Computed values

Compound; Space group; Theory; Remark; Magnetization M [Bohr magnetons per atom]
cubic Ag1 Cl6 Cs2 Eu1; Fm-3m, cubic; r2SCAN; -; 0.60
rhombohedral Dy4 Li6 S9; R3m, rhombohedral; r2SCAN; 4f moments left out; 0.00
tetragonal YOCl (yttrium oxychloride); I4/mmm, tetragonal; optB86b-vdW; -; 0.00
rhombohedral CsMnCl3 (cesium manganese trichloride); R-3m, rhombohedral; r2SCAN; -; 0.00
Cs3Ni2O5; Cm; r²SCAN+U; the magnetic order is undecided; 0.10
TiFePt2; P4/mmm; r2SCAN; -; 0.49
hexagonal Fe1 Sb3 Y5; P63/mcm, hexagonal; r2SCAN; -; 0.01
tetragonal Be1 Co1 O2; I-42d, tetragonal; r²SCAN+U; -; 0.00